ωB97X-D3(BJ) gives the gas-phase TiH2Br2···BH3 adduct formed prior to ligand exchange to TiH3Br and BH2Br (spin multiplicity 1) a ΔS(298 K, 1 bar) relative to separated reactants of -148.6 J/(mol K), an internuclear distance R(Ti–B) of the additional bond between the two reactant fragments of 2.10 Å, a Mayer bond index of the additional Ti–B bond joining the two reactants of 0.66, an internuclear distance R(Ti–H) of the additional bond between the two reactant fragments of 1.95 Å, a Mayer bond index of the additional Ti–H bond joining the two reactants of 0.28 and an internuclear distance R(H–B) of the additional bond between the two reactant fragments of 1.25 Å.
ωB97X-D3(BJ) gives the reactant-side complex along the gas-phase abstraction path from RuF5 + CH3 to RuF4 + CH3F (quintet) a ΔS(298 K, 1 bar) relative to separated reactants of -139.6 J/(mol K), an internuclear distance R(Ru–C) of the additional bond between the two reactant fragments of 2.43 Å, a Mayer bond index of the additional Ru–C bond joining the two reactants of 0.52, a Σq_Hirshfeld (atoms of reactant 1) of -0.25 e and a fragment spin population of reactant 1 of 3.33.
ωB97X-D3(BJ) predicts that the reactant complex of the gas-phase oxidative addition Rh(hfac)(CO)2 + N2H4 → Rh(hfac)(NH2)2(CO)2 (singlet; hfac: hexafluoroacetylacetonate) has a ΔS(298 K, 1 bar) relative to separated reactants of -151.9 J/(mol K) and a Σq_Hirshfeld (atoms of reactant 1) of -0.23 e.
ωB97X-D3(BJ) gives an intermediate of the gas-phase protolysis RuCl2(CO)3 + N2H4 → Ru(NH2NH)Cl(CO)3 + HCl (singlet, whose only reacting bonds are the old H-N and the new Ru-N) a ΔS(298 K, 1 bar) relative to separated reactants of -191.0 J/(mol K), an internuclear distance R(Cl–H) of the additional bond between the two reactant fragments of 2.05 Å, a Mayer bond index of the additional Cl–H bond joining the two reactants of 0.23 and a Σq_Hirshfeld (atoms of reactant 1) of -0.33 e.
ωB97X-D3(BJ) gives an intermediate of the gas-phase ligand exchange Pt(CH3)2(cod) + AlH(CH3)2 → PtH(CH3)(cod) + Al(CH3)3 (singlet, with both the old and the new bonds; cod: 1,5-cyclooctadiene) a ΔS(298 K, 1 bar) relative to separated reactants of -191.9 J/(mol K), an internuclear distance R(Pt–Al) of the additional bond between the two reactant fragments of 2.52 Å, a Mayer bond index of the additional Pt–Al bond joining the two reactants of 0.28 and a Σq_Hirshfeld (atoms of reactant 1) of 0.18 e.
ωB97X-D3(BJ) gives the reactant complex of the gas-phase abstraction Ti(N(CH3)2)2Cl2 + NH2 → Ti(CH3NCH2)(N(CH3)2)Cl2 + NH3 (multiplicity: doublet) a ΔS(298 K, 1 bar) relative to separated reactants of -157.1 J/(mol K), an internuclear distance R(Ti–N) of the additional bond between the two reactant fragments of 2.18 Å, a Mayer bond index of the additional Ti–N bond joining the two reactants of 0.46, an internuclear distance R(Cl–N) of the additional bond between the two reactant fragments of 2.51 Å, a Mayer bond index of the additional Cl–N bond joining the two reactants of 0.23 and a Σq_Hirshfeld (atoms of reactant 1) of -0.12 e.
ωB97X-D3(BJ) predicts that the product complex of the gas-phase abstraction Ru(acac)2(CO)2 + OH → Ru(CH3C(O)CHC(CH2)O)(acac)(CO)2 + H2O (doublet; acac: acetylacetonate) has a ΔS(298 K, 1 bar) relative to separated reactants of -125.4 J/(mol K), a Σq_Hirshfeld (atoms of reactant 1) of 0.18 e and a fragment spin population of reactant 1 of 1.00.
ωB97X-D3(BJ) gives the gas-phase RhCl3···BBr3 adduct formed prior to ligand exchange to RhBrCl2 and BBr2Cl (spin multiplicity 1) (remark: a ground state's spin is unsure) a ΔS(298 K, 1 bar) relative to separated reactants of -170.6 J/(mol K).
ωB97X-D3(BJ) predicts that the gas-phase WH(O)2Cl···BH3 adduct formed prior to ligand exchange to WH2(O)2 and BH2Cl (spin multiplicity 1) has a ΔS(298 K, 1 bar) relative to separated reactants of -154.9 J/(mol K), an internuclear distance R(W–B) of the additional bond between the two reactant fragments of 2.21 Å, a Mayer bond index of the additional W–B bond joining the two reactants of 0.53, an internuclear distance R(W–H) of the additional bond between the two reactant fragments of 2.14 Å, a Mayer bond index of the additional W–H bond joining the two reactants of 0.18 and an internuclear distance R(H–B) of the additional bond between the two reactant fragments of 1.29 Å.
ωB97X-D3(BJ) predicts that the product complex of the gas-phase ligand exchange Cu(P(CH3)3)(acac) + AlCl3 → Cu(P(CH3)3)Cl + Al(acac)Cl2 (singlet; acac: acetylacetonate) has a ΔS(298 K, 1 bar) relative to separated reactants of -188.6 J/(mol K) and a Σq_Hirshfeld (atoms of reactant 1) of 0.45 e.
ωB97X-D3(BJ) gives the product-side complex in the gas-phase protolytic ligand exchange Hf(CH3O)4 + HCOOH → Hf(CH3O)3(HCOO) + CH3OH (spin multiplicity 1) a ΔS(298 K, 1 bar) relative to separated reactants of -160.6 J/(mol K) and a Σq_Hirshfeld (atoms of reactant 1) of 0.08 e.
ωB97X-D3(BJ) predicts that the gas-phase TaH3F2···AlH3 adduct formed prior to ligand exchange to TaH4F and AlH2F (spin multiplicity 1) has a ΔS(298 K, 1 bar) relative to separated reactants of -150.1 J/(mol K), an internuclear distance R(Ta–Al) of the additional bond between the two reactant fragments of 2.81 Å, a Mayer bond index of the additional Ta–Al bond joining the two reactants of 0.45, an internuclear distance R(H–Al) of the additional bond between the two reactant fragments of 1.70 Å, a Mayer bond index of the additional H–Al bond joining the two reactants of 0.44 and a Σq_Hirshfeld (atoms of reactant 1) of 0.06 e.
ωB97X-D3(BJ) predicts that the product complex of the gas-phase ligand exchange Rh(Me-amd)(CO)2 + GeH4 → RhH(CO)2 + GeH3N(C(CH3)(NCH3))(CH3) (singlet; Me-amd: N,N'-dimethylacetamidinate) has a ΔS(298 K, 1 bar) relative to separated reactants of -149.3 J/(mol K), an internuclear distance R(Rh–Ge) of the additional bond between the two reactant fragments of 3.02 Å, a Mayer bond index of the additional Rh–Ge bond joining the two reactants of 0.16 and a Σq_Hirshfeld (atoms of reactant 1) of 0.00 e.
ωB97X-D3(BJ) predicts that the product complex of the gas-phase abstraction Ni(tmeda)Cl2 + F → Ni(CH3N(CH3)CH2CHN(CH3)CH3)Cl2 + HF (doublet; tmeda: tetramethylethylenediamine) (remark: spin-contaminated) has a ΔS(298 K, 1 bar) relative to separated reactants of -96.5 J/(mol K), a Σq_Hirshfeld (atoms of reactant 1) of 0.24 e and a fragment spin population of reactant 1 of 1.00.
ωB97X-D3(BJ) gives the product adduct in the gas-phase ligand-exchange reaction of Al(CH3)2Cl with SiF4 to give Al(CH3)ClF and SiF3CH3 (spin multiplicity 1) a ΔS(298 K, 1 bar) relative to separated reactants of -149.9 J/(mol K), an internuclear distance R(Al–F) of the additional bond between the two reactant fragments of 2.00 Å, a Mayer bond index of the additional Al–F bond joining the two reactants of 0.34 and a Σq_Hirshfeld (atoms of reactant 1) of 0.12 e.
ωB97X-D3(BJ) predicts that the product adduct in the gas-phase ligand-exchange reaction of Pt(CH3)2(CO)2 with AlH3 to give PtH(CH3)(CO)2 and AlH2(CH3) (spin multiplicity 1) has a ΔS(298 K, 1 bar) relative to separated reactants of -131.6 J/(mol K), an internuclear distance R(Pt–Al) of the additional bond between the two reactant fragments of 2.66 Å, a Mayer bond index of the additional Pt–Al bond joining the two reactants of 0.37 and a Σq_Hirshfeld (atoms of reactant 1) of 0.14 e.
ωB97X-D3(BJ) gives the reactant complex of the gas-phase oxidative addition NbCp(CO)3 + CH3CH2I → Nb(C2H5)CpI(CO)3 (spin multiplicity 1) a ΔS(298 K, 1 bar) relative to separated reactants of -178.4 J/(mol K) and a Σq_Hirshfeld (atoms of reactant 1) of -0.23 e.
ωB97X-D3(BJ) predicts that the product complex of the gas-phase ligand exchange Ir(hfac)(CO)2 + Zn(C2H5)2 → Ir(C2H5)(CO)2 + Zn(C2H5)(hfac) (singlet; hfac: hexafluoroacetylacetonate) has a ΔS(298 K, 1 bar) relative to separated reactants of -185.8 J/(mol K), an internuclear distance R(Ir–Zn) of the additional bond between the two reactant fragments of 2.47 Å, a Mayer bond index of the additional Ir–Zn bond joining the two reactants of 0.56 and a Σq_Hirshfeld (atoms of reactant 1) of -0.09 e.
ωB97X-D3(BJ) predicts that an intermediate of the gas-phase reaction CoCp(CO) + Si(OH)3(Si(OH)3) → Co(Si(OH)3)2Cp(CO) (triplet, with both the old and the new bonds; second reactant: a molecular model of an oxygen vacancy, which is an Si-Si bond; surface modeled: silica) has a ΔS(298 K, 1 bar) relative to separated reactants of -193.7 J/(mol K), an internuclear distance R(Co–O) of the additional bond between the two reactant fragments of 2.41 Å, a Mayer bond index of the additional Co–O bond joining the two reactants of 0.19, a Σq_Hirshfeld (atoms of reactant 1) of 0.01 e and a fragment spin population of reactant 1 of 1.91.
ωB97X-D3(BJ) predicts that the product-side complex in the gas-phase protolytic ligand exchange IrF6 + CH3SH → Ir(CH3S)F5 + HF (quartet state) has a ΔS(298 K, 1 bar) relative to separated reactants of -119.8 J/(mol K), a Σq_Hirshfeld (atoms of reactant 1) of -0.54 e and a fragment spin population of reactant 1 of 2.12.
ωB97X-D3(BJ) predicts that an intermediate of the gas-phase ligand exchange Pt(acac)2 + SiCl4 → Pt(acac)Cl + SiCl3OC(CH3)(CHC(CH3)(O)) (singlet, with both the old and the new bonds; acac: acetylacetonate) has a ΔS(298 K, 1 bar) relative to separated reactants of -176.9 J/(mol K) and a Σq_Hirshfeld (atoms of reactant 1) of 0.41 e.
ωB97X-D3(BJ) gives the product complex of the gas-phase abstraction Rh(EtCp)(CO)2 + F → Rh(cyclo[C(CHCH3)CHCHCHCH])(CO)2 + HF (multiplicity: doublet) a ΔS(298 K, 1 bar) relative to separated reactants of -96.2 J/(mol K), a Σq_Hirshfeld (atoms of reactant 1) of 0.24 e and a fragment spin population of reactant 1 of 0.99.
ωB97X-D3(BJ) gives the reactant complex of the gas-phase abstraction Ir(cod)Cp + H → Ir(cyclo[CH2CH2CHCHCH2CHCHCH])Cp + H2 (doublet; cod: 1,5-cyclooctadiene) a ΔS(298 K, 1 bar) relative to separated reactants of -76.0 J/(mol K), an internuclear distance R(Ir–H) of the additional bond between the two reactant fragments of 1.59 Å, a Mayer bond index of the additional Ir–H bond joining the two reactants of 0.91, a Σq_Hirshfeld (atoms of reactant 1) of 0.06 e and a fragment spin population of reactant 1 of 0.98.
ωB97X-D3(BJ) predicts that the reactant complex of the gas-phase oxidative addition Ir(EtCp) + Cl2 → Ir(EtCp)Cl2 (triplet electronic state) has a ΔS(298 K, 1 bar) relative to separated reactants of -126.8 J/(mol K), a Σq_Hirshfeld (atoms of reactant 1) of 0.01 e and a fragment spin population of reactant 1 of 1.98.
ωB97X-D3(BJ) predicts that an intermediate species in the vapor-phase oxidative addition Ru(CH2CHCH2)2 + Si2H6 → Ru(CH2CHCH2)2(SiH3)2 (spin multiplicity 1, containing both the breaking and the forming bonds) has a ΔS(298 K, 1 bar) relative to separated reactants of -192.0 J/(mol K), an internuclear distance R(Ru–H) of the additional bond between the two reactant fragments of 1.72 Å, a Mayer bond index of the additional Ru–H bond joining the two reactants of 0.34 and a Σq_Hirshfeld (atoms of reactant 1) of 0.10 e.
ωB97X-D3(BJ) gives the product complex of the gas-phase ligand exchange SiCl2(CH2CH3)2 + Zn(C2H5)2 → SiCl(CH2CH3)3 + Zn(C2H5)Cl (singlet) a ΔS(298 K, 1 bar) relative to separated reactants of -166.8 J/(mol K), an internuclear distance R(Cl–Zn) of the additional bond between the two reactant fragments of 2.70 Å, a Mayer bond index of the additional Cl–Zn bond joining the two reactants of 0.20 and a Σq_Hirshfeld (atoms of reactant 1) of -0.16 e.
ωB97X-D3(BJ) predicts that the entrance-channel complex of the gas-phase Ru(CO)3 + HBr → RuHBr(CO)3 oxidative addition (spin multiplicity 1) has a ΔS(298 K, 1 bar) relative to separated reactants of -132.2 J/(mol K) and a Σq_Hirshfeld (atoms of reactant 1) of -0.22 e.
ωB97X-D3(BJ) gives the reactant-side complex along the gas-phase abstraction path from SnCl2 + SiCl3 to SnCl + SiCl4 (multiplicity: doublet) a ΔS(298 K, 1 bar) relative to separated reactants of -160.4 J/(mol K), an internuclear distance R(Sn–Si) of the additional bond between the two reactant fragments of 2.58 Å, a Mayer bond index of the additional Sn–Si bond joining the two reactants of 0.82, a Σq_Hirshfeld (atoms of reactant 1) of -0.04 e and a fragment spin population of reactant 1 of 0.76.
ωB97X-D3(BJ) predicts that the reactant complex of the gas-phase ligand exchange TiH3Cl + AlH3 → TiH4 + AlH2Cl (singlet) has a ΔS(298 K, 1 bar) relative to separated reactants of -143.8 J/(mol K), an internuclear distance R(Ti–Al) of the additional bond between the two reactant fragments of 2.47 Å, a Mayer bond index of the additional Ti–Al bond joining the two reactants of 0.61, an internuclear distance R(Ti–H) of the additional bond between the two reactant fragments of 1.90 Å, a Mayer bond index of the additional Ti–H bond joining the two reactants of 0.38 and an internuclear distance R(H–Al) of the additional bond between the two reactant fragments of 1.65 Å.
ωB97X-D3(BJ) gives the entrance-channel complex of the gas-phase Pt(CH3)2 + SiHCl3 → PtH(SiCl3)(CH3)2 oxidative addition (spin multiplicity 1) a ΔS(298 K, 1 bar) relative to separated reactants of -162.3 J/(mol K), an internuclear distance R(Pt–Cl) of the additional bond between the two reactant fragments of 2.56 Å, a Mayer bond index of the additional Pt–Cl bond joining the two reactants of 0.23 and a Σq_Hirshfeld (atoms of reactant 1) of 0.01 e.
ωB97X-D3(BJ) predicts that the reactant complex of the gas-phase protolysis Nb(N(CH3)2)5 + CH3CH(CH3)OH → Nb(CH3CH(CH3)O)(N(CH3)2)4 + HN(CH3)2 (spin multiplicity 1) has a ΔS(298 K, 1 bar) relative to separated reactants of -189.9 J/(mol K) and a Σq_Hirshfeld (atoms of reactant 1) of -0.16 e.
ωB97X-D3(BJ) gives the gas-phase MoBr4···SiH2I2 adduct formed prior to ligand exchange to MoBr3I and SiH2BrI (triplet electronic state) a ΔS(298 K, 1 bar) relative to separated reactants of -159.7 J/(mol K), a Σq_Hirshfeld (atoms of reactant 1) of -0.16 e and a fragment spin population of reactant 1 of 1.97.